Q: What does SevenNet-l3i5 (machine-learned potential) give for a (001) slab of ordered Hf$_{0.5}$Ti$_{0.5}$O$_{2}$ [P$\bar{4}$2$_{1}$m, tetragonal] (6.2-Å-thick slab)?
A: The γ$_{surf}$ is 0.87 J m-2.

Task: estimate the MACE-MPA-0 (machine-learned potential) result for a (11$\bar{2}$0) slab of Ga$_{2}$CO [P3m1, trigonal] (6.6-Å-thick slab).
Answer: γ$_{surf}$ 0.78 J m-2